Computed values

Compound	Symmetry	Theory	Interband ε2 (3 eV)	Interband ε2 (5 eV)
Y3Mg3PdCu2	P-62m	r2SCAN	8.0	6.5
Ba2AgIn2	C2/m	r2SCAN	12	3.7